compound; symmetry; functional; average DOS within approximately ±0.2 eV of the Fermi level [states/eV per atom]
CdMgO6W2; R3, rhombohedral; r2SCAN; 0.552